[PBEsol ΔSCF on r2SCAN+rVV10 geometries] hydroxylated monoclinic HfO2(-111), with 2.3 terminal OH and 2.3 bridging OH per nm², Cl atom (bonded to Si, and to Hf of the surface; Cl-Si 2.14 Å, Cl-surface Hf 2.96 Å) of intact adsorbed SiMeCl3, coverage 0.76 per nm² (remark: its lab check passed, but had no case like this; at best metastable, as a reacted form is lower): core-level Cl 2p3/2 binding energy (from the vacuum level of the adsorbate-free surface, calibrated to one measured line) = 204.88 eV
[r2SCAN ΔSCF on r2SCAN+rVV10 geometries] hydroxylated (010) surface of β-Ga2O3 with OH densities of 5.8 nm⁻² (terminal) and 5.8 nm⁻² (bridging), Cl atom (in AlCl2; bonded to Al) of the adsorbed product of the step O-H* + AlCl3 → O-AlCl2* + HCl, surface coverage 0.73 nm⁻² (remark: its lab check passed, but had no case like this; the product may have lower forms): core-level Cl 2p3/2 binding energy (from the vacuum level of the adsorbate-free surface, calibrated to one measured line) = 203.34 eV
[HSE06 ΔSCF on r2SCAN+rVV10 geometries] clean monoclinic ZrO2(-111) surface, Cl atom (bonded to B, and to Zr of the surface; one of 2 alike) of intact adsorbed BCl3, surface coverage 0.75 nm⁻² (remark: its lab check passed, but had no case like this): core-level Cl 2p3/2 binding energy (from the vacuum level of the adsorbate-free surface, calibrated to one measured line) = 204.01 eV
[r2SCAN ΔSCF on r2SCAN+rVV10 geometries] hydroxylated anatase TiO2(001), with 4.7 terminal OH per nm², Cl atom (bonded to Si; accepting an H bond from O) of intact adsorbed SiH2Cl2, coverage 0.78 per nm² (remark: its lab check passed, but had no case like this; the real surface's full reconstruction is left out; partly dissociated, with a bond stretched by over 18%): core-level Cl 2p3/2 binding energy (from the vacuum level of the adsorbate-free surface, calibrated to one measured line) = 205.35 eV
[HSE06 ΔSCF on r2SCAN+rVV10 geometries] bare bixbyite In2O3(111), Cl atom (bonded to Mo) of intact adsorbed MoO2Cl2, coverage 0.56 per nm² (remark: its lab check passed, but had no case like this; at best metastable, as a reacted form is lower; less sure, as electrons probably drifted into a level that the hole pulls down): core-level Cl 2p3/2 binding energy (from the vacuum level of the adsorbate-free surface, calibrated to one measured line) = 204.35 eV
[r2SCAN ΔSCF on r2SCAN+rVV10 geometries] bare GaN(10-10), Cl atom (bonded to Ga of the surface) of reacted AlCl3 (split into AlCl2 (on Ga and N) and Cl (on Ga)), coverage 1.01 per nm² (remark: its lab check passed, but had no case like this; other products may be lower): core-level Cl 2p3/2 binding energy (from the vacuum level of the adsorbate-free surface, calibrated to one measured line) = 203.06 eV
[PBEsol ΔSCF on r2SCAN+rVV10 geometries] bare W(110), Cl atom (in Cl3W; bonded to W, and to W of the surface; one of 2 alike) of the adsorbed product of the step WCl4* → WCl3* + Cl* (earlier: WCl5 dissociates at its bond to Cl), coverage 0.88 per nm² (remark: its lab check passed, but had no case like this; the product may have lower forms): core-level Cl 2p3/2 binding energy (from the Fermi level, calibrated to one measured line) = 198.73 eV
[r2SCAN ΔSCF on r2SCAN+rVV10 geometries] AlN(10-10), with one F on each top Al and one H on each top N, Cl atom (in BCl2; bonded to B; one of 2 alike) of reacted BCl3 (split into BCl2F (with F from the slab, with no bond to the surface) and Cl (on Al)), surface coverage 1.08 nm⁻² (remark: its lab check passed, but had no case like this; other products may be lower): core-level Cl 2p3/2 binding energy (from the vacuum level of the adsorbate-free surface, calibrated to one measured line) = 206.42 eV